Formula	Space group	Theory	States at the Fermi level [per eV per atom]
Ni2 P4 Sr1	I4/mmm	DFT (r2SCAN)	0.30
C1 N4 Sc5	I4/m	DFT (r2SCAN)	0.28
B3 Ir1 Nb1	Cmcm	DFT (r2SCAN)	0.25
Y2Au4Al3	Cmce	DFT (r2SCAN)	0.34